When MgC2O4 (magnesium oxalate) [P2_1/c, No. 14] is calculated with r2SCAN, the average volume per atom is 10.1 Å³ per atom.
When Zr2Fe3Al [R-3m, No. 166] is calculated with r2SCAN, the average volume per atom is 15.3 Å³ per atom.
We ran r2SCAN+rVV10 on TlHo3(AsO4)4 [Pmmn, No. 59] and found that its average volume per atom is 12.8 Å³ per atom.
When Bi3Mo4As3Te8 [P3, No. 143] is calculated with r2SCAN+rVV10, the average volume per atom is 29.4 Å³ per atom.
When SrMgC4 [P4_2/nnm, No. 134] is calculated with r2SCAN, the average volume per atom is 21.2 Å³ per atom.
When Hf7N [P63/mmc] is calculated with PBEsol, the average volume per atom is 19.2 Å³ per atom.
When ScInSe2 [R-3m, No. 166] is calculated with HSE06+D3, the average volume per atom is 24.1 Å³ per atom.
When Ti3Te2 [I4/mmm, No. 139] is calculated with r2SCAN+rVV10, the average volume per atom is 22.1 Å³ per atom.
We ran r2SCAN on Dy6Ni16Si7 [Pmm2] and found that its average volume per atom is 14.7 Å³ per atom.
When LiYMgBN3 [P3m1, No. 156] is calculated with r2SCAN, the average volume per atom is 12.5 Å³ per atom.
We ran r2SCAN on MnSc2UHfN5 [Cm, No. 8] and found that its average volume per atom is 12.1 Å³ per atom.
We ran r2SCAN+rVV10 on Sr6Nb2O11 [P1, No. 1] and found that its average volume per atom is 15.2 Å³ per atom.
We ran PBE0 on CsNaLiAlO3 [Ama2, No. 40] and found that its average volume per atom is 14.5 Å³ per atom.
When Pt4Ga3Ge4 [R-3m, No. 166] is calculated with r2SCAN, the average volume per atom is 17.4 Å³ per atom.
When Sc3Si2S [Pmma] is calculated with r2SCAN, the average volume per atom is 19.5 Å³ per atom.
We ran r2SCAN on Cr3Se5 [P2/m, No. 10] and found that its average volume per atom is 20.6 Å³ per atom.